trigonal SnLi2Se3 (P-31m, no. 162); evGW0; theoretical VBM–CBM gap: 1.48 eV
orthorhombic lutetium chromite; r²SCAN+U; mass per unit volume: 8.58 g/cm³; ΔE vs. competing phases: -33 meV per atom
tetragonal Mg3CaBa2P4 (P-4m2, no. 115); HSEsol; formation energy per atom: -1.03 eV atom⁻¹
LiBOF2 (Cmc21); PBE; volume per atom: 11.2 Å^3/atom
tetragonal copper iron selenide (I-42d, no. 122); r²SCAN+rVV10; formation energy per atom: -0.34 eV atom⁻¹
tetragonal Sn2Au2AgTi (I-42d, no. 122); r2SCAN; mass per unit volume: 10.10 g/cm³; ΔE vs. competing phases: 39 meV per atom; E_coh: 3.69 eV atom⁻¹; DOS(EF): 0.61 per eV per atom
cubic Al4NiZnO8 (F-43m, no. 216); r²SCAN+U; net magnetic moment μ: 0.00 μB/atom
tetragonal Ir2KP2 (I4/mmm, no. 139); r2SCAN; mass per unit volume: 7.99 g/cm³; ΔE vs. competing phases: -86 meV per atom; E_coh: 5.11 eV atom⁻¹; DOS(EF): 0.22 per eV per atom
CsNaMgI4 (I222); r2SCAN; mass per unit volume: 3.41 g/cm³; E_coh: 2.66 eV atom⁻¹
BaLaFe8 (P4/mmm); r2SCAN; mass per unit volume: 6.76 g/cm³; ΔE vs. competing phases: 432 meV per atom; E_coh: 3.90 eV atom⁻¹; DOS(EF): 0.71 per eV per atom
hexagonal Tl6BaK2 (P6_3/m, no. 176); r2SCAN; net magnetic moment μ: 0.00 μB/atom
monoclinic Pt2GdGe2 (C2/m, no. 12); r2SCAN; maximum atomic magnetic moment μ_max: 7.09 Bohr magnetons; Js: 0.00 T; abs((N_↑ − N_↓)/(N_↑ + N_↓)) at EF: 0.0 %; E(lowest non-FM order) − E(FM): -7 meV per magnetic atom
tetragonal Bi2IrLu5 (I4/mcm, no. 140); r2SCAN; maximum atomic magnetic moment μ_max: 0.23 Bohr magnetons; Js: 0.00 T; abs((N_↑ − N_↓)/(N_↑ + N_↓)) at EF: 0.0 %; E(lowest non-FM order) − E(FM): -42 meV per magnetic atom
CsPbBi (Pc); r2SCAN; net magnetic moment μ: 0.00 μB/atom
hexagonal Na3Bi2P3O12 (P6_3/m, no. 176); r2SCAN; mass per unit volume: 4.65 g/cm³; ΔE vs. competing phases: 54 meV per atom; E_coh: 4.78 eV atom⁻¹
MnPtF6 (R-3); r²SCAN+U fit to orders; magnon bandwidth from energy mapping: 3 meV; Weiss temperature θ from a fit to spin-configuration energies: -24 K; magnon speed from a fit to the energies of magnetic configurations: 1.6 km/s; Néel temperature in the mean-field approximation from a fit to the energies of magnetic configurations: 22 K
cubic BiCaNa (F-43m, no. 216); HSEsol; net magnetic moment μ: 0.00 μB/atom
cubic InPtHfLi (F-43m, no. 216); rev-vdW-DF2; volume per atom: 16.9 Å^3/atom
tetragonal sulfuryl fluoride (P4_12_12, no. 92); r²SCAN+D4; volume per atom: 14.7 Å^3/atom
rhombohedral Bi2PbSe4 (R-3m, no. 166); G0W0@r²SCAN (with r²SCAN's spin-orbit coupling added); theoretical min. direct gap (G0W0, incl. SOC): 0.30 eV; theoretical G₀W₀+SOC gap difference Eg(direct) − Eg(fundamental): 0.00 eV
tetragonal Zn2GeS4 (I-4, no. 82); PBE; mass per unit volume: 3.69 g/cm³; ΔE vs. competing phases: 28 meV per atom; E_coh: 3.18 eV atom⁻¹
triclinic Al2Si3O10H2 (P1, no. 1); r²SCAN+D4; theoretical ΔE (lowest direct gap − fundamental gap, free-standing 1L): 0.01 eV; ionisation energy of a free-standing layer: 8.14 eV; work function difference ΔΦ between the two faces of a free-standing layer: 0.89 eV; theoretical ΔEg (free-standing 1L − bulk): 0.31 eV; net sheet magnetisation of a free-standing layer: 0 μB per nm²
monoclinic ordered Cs0.5Rb0.5AuI3 (Cm, no. 8); HSEsol; theoretical minimum direct energy gap: 1.55 eV; mass per unit volume: 5.44 g/cm³; ΔE vs. competing phases: 36 meV per atom
LaCuPb (P63mc); r2SCAN; shear modulus G: 37 GPa; Young's modulus of elasticity: 92 GPa
RbPbSbF6 (Imm2); r²SCAN+rVV10; mass per unit volume: 5.71 g/cm³; ΔE vs. competing phases: 109 meV per atom; E_coh: 3.94 eV atom⁻¹
orthorhombic Tl2PtCaBa4 (Fmmm, no. 69); the learned potential PET-MAD, at its own relaxed structure and not DFT's; volume V after geometry optimisation with a machine-learned force field: 39.12 Å^3/atom; formation energy ΔEf with structures relaxed and evaluated by a machine-learned interatomic potential: -0.556 eV atom⁻¹; machine-learned force field energy above the hull of competing phases at MLFF-optimised geometries: 44 meV per atom
orthorhombic ordered Mg0.5Hg0.5Te (Pmc2_1, no. 26); r²SCAN+rVV10; net magnetic moment μ: 0.00 μB/atom
RbFeO(SO4) (P21); HSE06; formation energy per atom: -1.75 eV atom⁻¹
Ba2Si5Se12 (P1); HSE06; theoretical VBM–CBM gap: 2.47 eV
orthorhombic EuS3 (Aea2, no. 41); r²SCAN+U, with Eu²⁺ and U = 5 eV; bottom of the unoccupied 4f states (r2SCAN+U): 9.2 eV; r2SCAN+U energy of the highest occupied 4f state: -1.1 eV
rhombohedral Ti2AsTe2 (R-3m, no. 166); r²SCAN+rVV10; formation energy per atom: -0.94 eV atom⁻¹
tetragonal iron(II,III) oxide (I4_1/amd, no. 141), u: 7.2, double counting: following, kelvin: 600; PBEsol+DMFT at 600 K with U = 7.2 eV and no U on the anions; percentage of magnetic-ion-derived states at the poorer edge of the DMFT gap Eg, reported as 0 if Eg is zero or set by a wide band: 32 %